[HISS] Y12In3Al (P4/mmm): near-Fermi-level density of states (DOS, window half-width ≈ 0.4 eV) = 1.105 states/eV per atom
[LDA] cubic Hf3N4 (I-43d), neutral N vacancy, 28-atom cell, N-rich (remark: doubtful: it includes the strain energy of another functional's geometry): formation energy = 3.9 eV
[PBEsol] CrN (chromium(III) nitride) (P6_3/mmc), (11-20) slab, film thickness 5.3 Å: surface energy per unit area = 2.8 J/m2
[PBEsol] (100) Hg2SeTe surface (Pmn2_1), film thickness 9.0 Å: surface energy per unit area = 0.2 J/m2
[SevenNet-0 (machine-learned potential)] GaAlSbP (Pm): bulk modulus B = 60 GPa
[PBEsol] stannite Cu2ZnGeSe4 (I-42m), Ir substituting for Ge, 1 in 4: computed E_gap (HOMO-LUMO) = 0.000 eV
[PBEsol] Ba2GaTe4 (P2_1/m), P_Te defect (site 2 of 3), sublattice concentration 1/16 (remark: doubtful: the k-mesh, or the interpolation on it, may be too coarse): near-Fermi-level density of states (DOS, window half-width ≈ 0.4 eV) = 0.327 states/eV per atom
[r²SCAN] Y2GaTe (C2/c), Si_Ga defect, sublattice concentration 1/10: near-Fermi-level density of states (DOS, window half-width ≈ 0.4 eV) = 0.531 states/eV per atom